DFT (r2SCAN) gives Co5Ir2Pd8 (P-1) a shear modulus of elasticity of 83 GPa and a modulus of elasticity of 217 GPa. r2SCAN+rVV10 gives YBe2B13 (C2/m) a shear modulus of elasticity of 178 GPa and a modulus of elasticity of 409 GPa. DFT (r2SCAN) predicts that CuZnSc2GaO6 (P21/m) has a shear modulus of elasticity of 51 GPa and a modulus of elasticity of 138 GPa. DFT (r2SCAN) gives Ti2AuO (P63/mmc) a shear modulus of elasticity of 67 GPa and a modulus of elasticity of 178 GPa. r2SCAN+rVV10 predicts that ordered AgInSe1.5S0.5 (C2) has a shear modulus of elasticity of 13 GPa and a modulus of elasticity of 35 GPa. r2SCAN+rVV10 predicts that Ag3SbSe2S2 (C2) has a shear modulus of elasticity of 12 GPa and a modulus of elasticity of 33 GPa. r2SCAN+rVV10 predicts that PrAsS (Pnma) has a shear modulus of elasticity of 49 GPa and a modulus of elasticity of 122 GPa. DFT (r2SCAN) gives NaGdRu3Si2As (P4/nmm) a shear modulus of elasticity of 55 GPa and a modulus of elasticity of 139 GPa. DFT (r2SCAN) gives CsBe2ScAl6V2O18 (R-3m) a shear modulus of elasticity of 44 GPa and a modulus of elasticity of 106 GPa. DFT (r2SCAN) gives Th2Co2In (P4/mbm) a shear modulus of elasticity of 32 GPa and a modulus of elasticity of 83 GPa. DFT (r2SCAN) predicts that ThAgPO (C2/m) has a shear modulus of elasticity of 50 GPa and a modulus of elasticity of 132 GPa. DFT (r2SCAN) predicts that Sn3O4 (P21/c) has a shear modulus of elasticity of 28 GPa and a modulus of elasticity of 65 GPa.